crystal; space group; system; functional; remark; ionization potential [eV]; experiment
ScSeS (001) surface; C2/m; 20.2 Å thick film; r2SCAN meta-GGA; -; 5.35; -
HgAsP; R3m; (11-20) surface, 7.0 Å film; HISS+SOC; -; 5.26; -
SbGaTe₃; P2₁/m; two-dimensional (2D) nanosheet, N = 2 layers; r2SCAN meta-GGA; -; 4.84; -
AgCuGeSe₃ (010) surface; Cc; 18.1 Å thick film; DFT (PBEsol); -; 4.92; -
ZnAs₂F₁₂; P1̄; two-dimensional (2D) nanosheet, N = 2 layers; HSE06+D3; -; 12.52; -
SrI2; Pbca; (010) surface, 22.7 Å film; HSE06 hybrid DFT; -; 7.16; -
CsYbS₂ (112̄0) surface; R3̄m; 7.9 Å thick film; HSE06 hybrid DFT; 4f levels left out; 4.80; -
PbZnTe₂; R3m; two-dimensional (2D) nanosheet, N = 3 layers; HSE06+D3; doubtful; 5.55; -
CoTeBr; C2/m; sheet, 5 layers; rVV10; -; 5.12; -
ScBi4SbTe9; Cm; sheet, 2 layers; r2SCAN+rVV10; doubtful; 5.56; -
B₃N₂P (100) surface; I4̄m2; 6.9 Å thick film; r2SCAN+D3(BJ)-ATM; -; 4.57; -
Cd₅SSeTe₃ (010) surface; Cm; 8.9 Å thick film; r2SCAN meta-GGA; -; 5.77; -
SrBiO2Cl; P21/m; (010) surface, 8.4 Å film; DFT (PBEsol); -; 5.49; -
HgZnS2; Pna21; (010) surface, 4.0 Å film; EV93; -; 5.64; -
Ge₃Si (100) surface; P2₁/m; hydrogen-terminated film, 13.7 Å thick; DFT (PBEsol); -; 4.31; -
InBiTe2; R-3m; (11-20) surface, 9.0 Å film; r2SCAN meta-GGA; -; 4.24; -
RbRuF₆ (112̄0) surface; R3̄m; 11.7 Å thick film; DFT (PBEsol); -; 7.64; -
Mg₂Cd₃Se₂Te₃ (010) surface; Imm2; 4.5 Å thick film; DFT-LDA; -; 5.76; -
ScBi₃S₆ (001) surface; P2₁/m; 11.0 Å thick film; HSE06 hybrid DFT; -; 5.04; -
BaSrCdAs2; Cmc21; (100) surface, 9.0 Å film; TM; -; 3.65; -
Ga₂AlB₂As₅ (010) surface; Cm; 3.7 Å thick film; TM; -; 5.48; -
PtTeCl₂; -; neutral platinum monovacancy in a sheet, 32-site supercell; WC; doubtful; 6.26; -
Pb₂Sn₄S₃Se₃ (101̄0) surface; P3̄m1; 7.2 Å thick film; HSE06 hybrid DFT; -; 5.12; -
Ca₂LaBiO₆ (112̄0) surface; R3̄; 9.0 Å thick film; HSE06 hybrid DFT; -; 6.42; -
Mg₃Zn₃S₅Se (010) surface; Cm; 11.8 Å thick film; DFT-LDA; -; 6.12; -
RhPCl2; -; sheet; HSE06 hybrid DFT; doubtful; 7.78; -
CaThI₆; C2/m; two-dimensional (2D) nanosheet, 1 ML; rVV10; -; 6.43; -
In₃Ga₂PSb₄ (112̄0) surface; R3m; 4.4 Å thick film; HSEsol; doubtful: this k-mesh is coarse for a metal; 5.41; -
SrCa₄S₅ (100) surface; C2/m; 17.5 Å thick film; r2SCAN meta-GGA; -; 4.55; -
wurtzite AlAs; P63mc; (11-20) surface, 14.0 Å film; r2SCAN meta-GGA; -; 5.63; AlAs (F-43m): ionisation energy 6 eV
BaMg₂As₂ (100) surface; I4/mmm; 17.2 Å thick film; HSE06 hybrid DFT; -; 4.15; -
Cd5Se3Te2; R3m; (010) surface, 4.4 Å film; r2SCAN meta-GGA; -; 5.83; -